Formula  Space group  expt.  Method  Result
Li6Si2O7  P-421m  -  r2SCAN  calculated density 2.44 g/cm3; E_compound − E_competing phases 16 meV per atom; cohesion energy 5.19 eV/atom
half-Heusler ScNiBi  -  -  r²SCAN+rVV10  calculated density 8.78 g/cm3; E_compound − E_competing phases -139 meV per atom; cohesion energy 4.60 eV/atom
BaSrLuBiO6  Pc  -  r2SCAN  calculated density 7.79 g/cm3; E_compound − E_competing phases 12 meV per atom; cohesion energy 5.41 eV/atom
TlBr2  Pnna  -  optB86b-vdW  calculated density 5.66 g/cm3; E_compound − E_competing phases -7 meV per atom
Pb2O(SO4)  C2/m  density 6.92 g/cm³ (lanarkite, given as specific gravity)  r2SCAN  calculated density 6.95 g/cm3; E_compound − E_competing phases -13 meV per atom; cohesion energy 4.37 eV/atom
CeIr2Ge2  P4/nmm  -  r2SCAN  calculated density 12.20 g/cm3; E_compound − E_competing phases -74 meV per atom; cohesion energy 6.05 eV/atom; electronic DOS g(EF) 0.68 per eV per atom
Bi2WO6  Pca21  density 9.5 g/cm³  r2SCAN  calculated density 9.28 g/cm3; E_compound − E_competing phases -44 meV per atom; cohesion energy 5.13 eV/atom
Cu2HfIn  Fm-3m  -  r2SCAN  calculated density 10.94 g/cm3; E_compound − E_competing phases -10 meV per atom; cohesion energy 4.37 eV/atom; electronic DOS g(EF) 0.30 per eV per atom
Ba2Zn6Ge3  P-62m  -  r2SCAN  calculated density 6.22 g/cm3; E_compound − E_competing phases 39 meV per atom; cohesion energy 2.59 eV/atom; electronic DOS g(EF) 0.23 per eV per atom
Na2ZnSe2  Ibam  -  r²SCAN+rVV10  calculated density 3.87 g/cm3; E_compound − E_competing phases 8 meV per atom; cohesion energy 2.97 eV/atom
Ca2FeO4  Cmce  -  r²SCAN+U  calculated density 3.98 g/cm3; E_compound − E_competing phases 1 meV per atom; electronic DOS g(EF) 0.09 per eV per atom
HfSeS  P3m1  -  r²SCAN+D4  calculated density 6.61 g/cm3; E_compound − E_competing phases 2 meV per atom
ordered W0.5Mo0.5B  Amm2  -  r2SCAN  calculated density 12.13 g/cm3; E_compound − E_competing phases 13 meV per atom; cohesion energy 6.94 eV/atom; electronic DOS g(EF) 0.40 per eV per atom
Y5Sc4GaGe3  Cm  -  r2SCAN  calculated density 4.81 g/cm3; E_compound − E_competing phases 60 meV per atom; cohesion energy 4.60 eV/atom; electronic DOS g(EF) 0.54 per eV per atom
Lu3Te4  Cmmm  -  r2SCAN  calculated density 7.93 g/cm3; E_compound − E_competing phases -15 meV per atom; cohesion energy 4.65 eV/atom; electronic DOS g(EF) 0.27 per eV per atom
ScTiO  P4/nmm  -  r2SCAN  calculated density 4.51 g/cm3; E_compound − E_competing phases 29 meV per atom; cohesion energy 5.97 eV/atom; electronic DOS g(EF) 0.61 per eV per atom
CdP2  I4122  CdP2 (tetragonal): density 4.19 g/cm³  r²SCAN+rVV10  calculated density 4.38 g/cm3; E_compound − E_competing phases 10 meV per atom; cohesion energy 2.97 eV/atom
Hf8C2N3  C2/m  -  r2SCAN  calculated density 13.10 g/cm3; E_compound − E_competing phases 90 meV per atom; cohesion energy 7.40 eV/atom; electronic DOS g(EF) 0.37 per eV per atom
La3Cu2In3  C2/m  -  r2SCAN  calculated density 7.11 g/cm3; E_compound − E_competing phases 37 meV per atom; cohesion energy 3.82 eV/atom; electronic DOS g(EF) 0.85 per eV per atom
CsAu2Sn2  C2/m  -  r2SCAN  calculated density 7.73 g/cm3; E_compound − E_competing phases 6 meV per atom; cohesion energy 3.10 eV/atom; electronic DOS g(EF) 0.27 per eV per atom
Hf3Cu4Ge2  P-62m  -  r2SCAN  calculated density 11.24 g/cm3; E_compound − E_competing phases -27 meV per atom; cohesion energy 5.21 eV/atom; electronic DOS g(EF) 0.33 per eV per atom
LuVO3 perovskite  -  -  r2SCAN  calculated density 8.36 g/cm3; E_compound − E_competing phases -13 meV per atom; cohesion energy 6.77 eV/atom
ZrTa2C2  Immm  -  r2SCAN  calculated density 11.36 g/cm3; E_compound − E_competing phases 51 meV per atom; cohesion energy 8.10 eV/atom; electronic DOS g(EF) 0.29 per eV per atom
Ta3BN2  Immm  -  r2SCAN  calculated density 14.46 g/cm3; E_compound − E_competing phases 231 meV per atom; cohesion energy 7.53 eV/atom; electronic DOS g(EF) 0.29 per eV per atom